DFT results

formula	space group	system	functional	remark	total energy per atom referenced to zero strain [meV per atom]	average of the two in-plane principal stresses (tension taken as positive) [GPa]
Re3Mn3In2C2	No. 99	+1% equibiaxial strain in (110)	SevenNet-l3i5 (machine-learned potential)	not the ground state	2.467	2.864